Simulation summary

When a Zn atom (bonded to 4 O; 2.24 Å from the defect) at interstitial H (charge +1; as a hydroxyl; nearest metals Zn at 2.2 Å, Ga at 2.4 Å, In at 2.5 Å, In at 2.8 Å and In at 2.9 Å) in amorphous indium gallium zinc oxide with an atomic ratio of In:Ga:Zn = 5:1:3 is calculated with LAK on r²SCAN geometries (remark: such values missed their lab check; a learned potential made the glass), the C_Q(⁶⁷Zn) is 19.7 MHz. When cubic zinc-blende AlN with 16.7% of the cations substituted by Li and 16.7% by V (fully relaxed, single Al32Li8V8N48 SQS) is calculated with HSE06 on r²SCAN+rVV10 geometries (remark: this method missed its lab check; an electronic state is unsure), the calculated bandgap (counting any defect levels) is 0.8 eV. When the reaction Si-O + HBr → Si-Br + H-O of one molecule with one Si-O bond in amorphous Si2N2O network (one typical bond, r = 1.64 Å, θ(Si–O–Si) = 126°, nearest neighbors of attacked Si: 1 O and 3 N, of leaving O: 2 Si) is calculated with r²SCAN+rVV10 (remark: a learned potential made the glass; other bonds change too), the ZPE-corrected minus uncorrected reaction energy (both measured from the free gas and the empty glass) is 0.16 eV. We ran r²SCAN+rVV10 on an orthorhombic (Pca2_1) Hf0.5Zr0.5O2(111) ferroelectric capacitor with Ru(0001) electrodes at zero bias (6 cation planes thick, ordered alloy, hcp Ru strained to fit the film, abrupt single-domain model, polarization counted from cubic fluorite, with 1/2 O removed and 1/2 N added for each outermost cation at its top interface, polarized toward the top interface, planes counted from the interface that the polarization points away from) (remark: not checked against measurements) and found that its polar cation–anion off-centring along the film normal in cation layer 1 is 0.14 Å, its polar cation–anion off-centring along the film normal in cation layer 2 is 0.17 Å, its polar cation–anion off-centring along the film normal in cation layer 3 is 0.16 Å, its polar cation–anion off-centring along the film normal in cation layer 4 is 0.16 Å and its polar cation–anion off-centring along the film normal in cation layer 5 is 0.16 Å. When the gas-phase dissociative electron attachment e⁻ + GaMe2I → GaMeI⁻ + CH3 is calculated with B2GP-PLYP-D3(BJ)//ωB97X-D3(BJ) (remark: not checked against measurements), the 0 K thermochemical threshold energy is 1.05 eV. When a substitutional nitrogen impurity (N_O) in amorphous InGaZnO4 (O site, pre-defect bonds 1.89/1.89 Å to Ga and 2.20 Å to In, EF = EC, vs. ½N2 and ½O2) is calculated with DD-PBE0 (remark: a learned potential made the glass; not checked against measurements, and a related check on crystals missed; a single hole may be bound too weakly; one site in one model), the defect formation energy, q = 0 is 4.44 eV. We ran PBEsol on HSE06 geometries on an oxygen interstitial defect neighboring an oxygen interstitial defect in 4H-CSi (4H polytype, charge +1, spin 1/2, about Cs symmetry, nucleus: O with 1 C at 1.39 Å and 2 Si at 1.70 to 1.71 Å, part of the defect, 1.39 Å from the atom with the most spin) (remark: this charge is never the stable one) and found that its ¹⁷O Fermi contact term is -15.7 MHz, its ¹⁷O axial hyperfine parameter b with A∥ = a + 2b is -5.84 MHz, its CQ(¹⁷O) is 9.00 MHz and its N↑ − N↓ in the atom's Voronoi cell is 0.038 electrons. We ran binary-encounter-Bethe (BEB) theory on Hartree-Fock orbitals with an ωB97M-V threshold on gaseous BaH2 (name: barium dihydride) (remark: not checked against measurements; too low, as an outer core shell is left out) and found that its total electron-impact ionization cross section at 8 eV is 0.232 Å², its total electron-impact ionization cross section at 10 eV is 2.00 Å², its total electron-impact ionization cross section at 12 eV is 3.52 Å², its total electron-impact ionization cross section at 15 eV is 5.16 Å², its total electron-impact ionization cross section at 20 eV is 6.71 Å² and its total electron-impact ionization cross section at 30 eV is 7.74 Å².